When CaAgSnSbO6 (R-3) is calculated with r2SCAN meta-GGA, the net magnetic moment μ is 0.00 μ_B/atom.
When HfZnGa2 (P42/mmc) is calculated with r2SCAN meta-GGA, the shear modulus G is 72 GPa and the modulus of elasticity is 179 GPa.
We ran r2SCAN meta-GGA on a He interstitial defect (He_i) in ScHf4Ti4N11 (C2/m) and found that its binding energy of an extra helium atom to the host lattice is -0.78 eV, its V(host + one He atom) − V(host) is 1.8 Å3 and its net cell magnetic moment change ΔM for one added He atom is 0.00 μB.
When the (11-20) surface of ScGaO3 (P63cm) is calculated with HSE06, as a correction to r2SCAN, the depth of the HSE06 conduction band minimum below the vacuum level is 2.45 eV and the ionization potential from the HSE06 hybrid functional is 7.44 eV.
When Li3Mg5Ti14Si2O32 (P1) is calculated with r2SCAN+U, the B_0 is 142 GPa.
When Cu2W2O7 (P2_1/c) is calculated with r2SCAN meta-GGA, the mean atomic volume is 13.6 Å³/atom.
When Sr3Ga2SnGe3O14 (10-10) (P321) is calculated with r2SCAN meta-GGA, the ionisation energy is 6.00 eV.
When Zn3As2S2 (I4_1/amd) is calculated with r2SCAN+rVV10, the E_form is -0.58 eV atom⁻¹.